{"formula": "GaGePN4", "sg": "R3", "xc": "hybrid DFT (HSE06)", "formation energy from the elements [eV/atom]": -0.40}